- Zr5Ga6 intermetallic (space group Cmmm): r²SCAN ε′(633 nm) 2.7, dielectric loss factor ε″ at 633 nm wavelength 16